Q: What does DFT (r2SCAN) give for Ta4KBTe4 (space group Ima2, no. 46)?
A: The mean surface energy of the equilibrium shape is 0.20 J/m², the share of the equilibrium shape on its main form of face is 76 %, the flatness of the equilibrium shape is 1.43, the elongation of the equilibrium shape is 4.64 and the formation energy of a 5 nm particle is -0.624 eV per atom.

Task: estimate the DFT (r2SCAN) result for potassium niobium oxide (space group P2/c, no. 13) (remark: with most of the surface rearranged).
Answer: mean surface energy of the equilibrium shape 0.44 J/m², share of the equilibrium shape on its main form of face 29 %, flatness of the equilibrium shape 1.12, elongation of the equilibrium shape 2.01, sphericity of the equilibrium shape 0.85 and formation energy of a 5 nm particle -2.675 eV per atom